With r²SCAN+rVV10, we obtain for a-In₀.₃₄Sn₀.₂₉Zn₀.₂₉Zr₀.₀₈O₁.₅₄ (remark: a learned potential made the glass) a density of 6.49 g/cm³.